Cu2O2S2Sr2Zn (I4/mmm), (101) surface, terminated by half a plane of ZnO over S
functional: r2SCAN meta-GGA
Δz of surface O (positive away from the slab center): -0.02 Å
Δz of surface Zn (positive away from the slab center): -0.06 Å

GeRu2Ti (Fm-3m), (111) surface, terminated by half a plane of Ti over Ru
functional: r2SCAN meta-GGA
Δz of surface Ti (positive away from the slab center): -0.23 Å

zirconium disilicide (Fddd), (010) surface, terminated by Si over Zr
functional: r2SCAN meta-GGA
Δz of surface Si (positive away from the slab center): -0.32 Å

beta-MoSi2 (P6222), (0001) surface, ending in MoSi2 over MoSi2
functional: r2SCAN meta-GGA
Δz of surface Mo (positive away from the slab center): -0.16 Å
Δz of surface Si (positive away from the slab center): 0.04 Å

ordered Mg0.8Cd0.2S (I-4m2), (1110) surface, terminated by Mg4CdS5 over Mg4CdS5
functional: r2SCAN meta-GGA
Δz of surface S (positive away from the slab center): 0.09 Å
Δz of surface Mg (positive away from the slab center): -0.37 Å
Δz of surface Cd (positive away from the slab center): -0.39 Å

lanthanum triiodide (Cmcm), (021) surface, terminated by I over La
functional: r2SCAN+rVV10
Δz of surface I (positive away from the slab center): -0.04 Å

MgMo3S4 (P-1), (100) surface, ending in Mg over S
functional: r2SCAN meta-GGA
Δz of surface Mg (positive away from the slab center): -1.63 Å

iodyl fluoride (P2_12_12_1), (001) surface, terminated by O over F
functional: r2SCAN+rVV10
Δz of surface O (positive away from the slab center): 0.09 Å

Ga6NZr10 (P-31m), (0001) surface, terminated by half a plane of Zr over 3 Ga
functional: r2SCAN meta-GGA
Δz of surface Zr (positive away from the slab center): -0.06 Å

Cu2GaMnS4 (I-42m), (001) surface, terminated by half a plane of Cu over 2 S
functional: r2SCAN meta-GGA
Δz of surface Cu (positive away from the slab center): -1.17 Å

AlAuSm (Pnma), (001) surface, terminated by Al over Au
functional: r2SCAN meta-GGA
Δz of surface Al (positive away from the slab center): -0.04 Å

Ba2ZrF8 (Pnma), (100) surface, ending in Ba over 2 F
functional: r2SCAN meta-GGA
Δz of surface Ba (positive away from the slab center): -0.71 Å

monoclinic tungsten(VI) oxide (P2_1/c), (10-2) surface, terminated by W over O
functional: r2SCAN meta-GGA
Δz of surface W (positive away from the slab center): -1.01 Å

SrSn2Se3 (Immm), (001) surface, ending in half a plane of SrSe over SnSe
functional: r2SCAN+rVV10
Δz of surface Sr (positive away from the slab center): -0.16 Å
Δz of surface Se (positive away from the slab center): -0.04 Å

Ca2ZnSbN (P4/mmm), (101) surface, ending in half a plane of CaZn over CaSbN
functional: r2SCAN meta-GGA
Δz of surface Ca (positive away from the slab center): -0.18 Å
Δz of surface Zn (positive away from the slab center): -0.42 Å

bismuth scandate (C2/m), (010) surface, terminated by BiScO3 over BiScO3
functional: r2SCAN meta-GGA
Δz of surface Bi (positive away from the slab center): -0.10 Å
Δz of surface Sc (positive away from the slab center): -0.16 Å

AuF5Pd (P-1), (01-1) surface, terminated by F over F and PdAuF
functional: r2SCAN meta-GGA
Δz of surface F (positive away from the slab center): -0.02 Å

Au4CaSi2 (Cmmm), (001) surface, terminated by half a plane of CaAu2 over Au2Si2
functional: r2SCAN meta-GGA
Δz of surface Ca (positive away from the slab center): -0.26 Å

full-Heusler HfPd2Sn, (110) surface, terminated by HfPd2Sn over HfPd2Sn
functional: r2SCAN meta-GGA
Δz of surface Pd (positive away from the slab center): -0.12 Å
Δz of surface Hf (positive away from the slab center): -0.06 Å
Δz of surface Sn (positive away from the slab center): 0.12 Å

Bi3ScSe6 (P21/m), (001) surface, ending in Se over Se, Bi and Bi
functional: r2SCAN+rVV10
Δz of surface Se (positive away from the slab center): -0.12 Å

B2Ca2GeO7 (P-42_1m), (201) surface, terminated by O over O, O and B
functional: r2SCAN meta-GGA
Δz of surface O (positive away from the slab center): -0.39 Å

gallium vanadate (C2/m), (100) surface, terminated by O over V
functional: r2SCAN meta-GGA
Δz of surface O (positive away from the slab center): -0.27 Å

O5SSb (P-1), (001) surface, terminated by half a plane of Sb over O
functional: r2SCAN meta-GGA
Δz of surface Sb (positive away from the slab center): -0.26 Å

DyPd2Sn (Fm-3m), (110) surface, ending in DyPd2Sn over DyPd2Sn
functional: r2SCAN meta-GGA
Δz of surface Dy (positive away from the slab center): 0.20 Å
Δz of surface Pd (positive away from the slab center): -0.14 Å
Δz of surface Sn (positive away from the slab center): 0.02 Å